First-principles data

fluorinated m-HfO₂(-111) with 18.3 F/nm², reaction Hf(NH2)2* + F* + NH3(g) → Hf(NH2)3* + HF(g) at a top Hf atom (originally bonded to already come out onto the surface, 6.3 Å from its site, and has 6 F), on a reconstructed surface, cell area 1.31 nm²
functional: HSE06-D3(BJ)//r²SCAN+rVV10
remark: not checked against measurements; the surface has many rebuilt forms, and lower ones may exist; the surface is metastable, as it has a lower form
ΔE_uptake of the ligand: 0.54 eV

amorphous-phase Al₂O₃, θ(F) = 7.2 nm⁻², reaction Al(Me2amd)* + F* + H(Me2amd)(g) → Al(Me2amd)2* + HF(g) (Me2amd = N,N'-dimethylacetamidinate) at a top Al atom (originally bonded to 2 O and 2 F), periodic surface cell, 1.11 nm² in area
functional: HSE06-D3(BJ)//r²SCAN+rVV10
remark: not checked against measurements; crowded by its periodic images; one patch of a glass that a learned potential made; the surface is metastable, as it has a lower form
ΔE_uptake of the ligand: 0.48 eV